Task: estimate the r2SCAN with HSE06 band edges result for F on O's site in Ba3Y2O6 (I4/mmm) (site 8g at 0 0.5 0.08, in the growth that favours it most) (remark: further charges may be stable).
Answer: formation energy with Fermi level in mid gap -1.21 eV

Q: What does r2SCAN with spin–orbit coupling give for Sc3NbCo4 (I4/mmm)?
A: The magnetic anisotropy constant is -0.030 MJ/m³ and the magnetic anisotropy energy is -0.0058 meV per magnetic atom.

Q: What does r2SCAN with spin–orbit coupling give for Cr2GeC (chromium germanium carbide) (R-3m, No. 166)?
A: The magnetic anisotropy constant is -0.25 MJ/m³ and the magnetic anisotropy energy is -0.038 meV per magnetic atom.

Task: estimate the r2SCAN with spin–orbit coupling result for Ca2LaNi3Pt6 (R-3m, No. 166).
Answer: magnetic anisotropy constant 0.85 MJ/m³ and magnetic anisotropy energy 0.37 meV per magnetic atom

Task: estimate the r2SCAN result for Ba2PdAuIn4 (Amm2).
Answer: quadrupole coupling size (Au) 193 MHz and highest NQR line (Au) 99.2 MHz

Q: What does r2SCAN give for Li4OsH6 (R-3c) (at 300 K)?
A: The lattice thermal diffusivity is 1.5 mm²/s and the heat capacity weighted anharmonic linewidth percent of frequency is 4.2.

Q: What does r2SCAN give for CaGe(SO4)3 (R3c, No. 161) (evaluated at temperature T = 300 K)?
A: The lattice thermal conductivity (a) is 1.8 W/(m K), the lattice thermal conductivity (b) is 1.8 W/(m K) and the lattice thermal conductivity (c) is 2.2 W/(m K).

Q: What does r2SCAN+rVV10 give for the Bi(0001)–Ga2O3(100) (β-gallia structure) interface?
A: The spacing is 2.96 Å.